Computed values

We ran TM on a (10-10)-oriented trigonal KRhTe2 surface (#164) (17.7 Å film) and found that its E_vac − E_CBM is 3.63 eV.
When the (100) surface of ZnP2 (Pna21) (9.2 Å film) is calculated with r2SCAN+D3(BJ), the E_vac − E_CBM is 3.59 eV.